{"formula": "delta-HAlO2", "sg": "Pmn21", "xc": "PBEsol+U", "calculated band gap [eV]": 5.90}